{"formula": "Cd4S2SeTe", "sg": "R3m", "xc": "PET-OMat-S (machine-learned potential)", "V/N [Å3/atom]": 29.5}
{"formula": "monoclinic indium gallium aluminum arsenide InGaAl8As10", "sg": "Cm", "xc": "DFT-PBE", "unit cell dimension a [Å]": 21.22, "unit cell dimension b [Å]": 4.092, "cell length c [Å]": 11.54, "D_calc [g/cc]": 3.960, "mean NN distance [Å]": 2.486, "β angle of the conventional unit cell [deg]": 105.8}